First-principles data

Task: estimate the r²SCAN + spin-orbit coupling result for TiNbMnCo (No. 216).
Answer: orbital moment μ_L of Ti for spins parallel to the a axis -0.008 Bohr magnetons, orbital moment μ_L of Mn for spins parallel to the a axis -0.004 Bohr magnetons and orbital moment μ_L of Co for spins parallel to the a axis 0.045 Bohr magnetons

Task: estimate the r²SCAN shifted to the HSE06 gap result for ordered Rb0.5Li0.5GaH4 (No. 148).
Answer: direct-transition absorption onset at α = 1 × 10⁴ cm⁻¹ 6.47 eV, theoretical excess of the optical onset over the energy gap 0.28 eV, direct-transition absorption onset at α = 10 × 10⁴ cm⁻¹ 6.57 eV, coefficient of direct absorption for 589 nm light 0.00 per μm and ideal solar conversion efficiency of a 0.5 micron thick PV cell without phonon-assisted absorption 0.0 %